Calculated properties

DFT-LDA predicts that a neutral interstitial carbon atom in Hf₃ZrTi₂N₆ in P2/m (24-atom cell) has an electronic density of states near the Fermi level (within about 0.4 eV) of 0.316 states/eV per atom.

r2SCAN+rVV10 predicts that a neutral Cu interstitial in CdZrN2 in R-3m (28-atom cell, from the pure elements) (remark: doubtful: it includes the strain energy of another functional's geometry) has an E_form of 4.1 eV.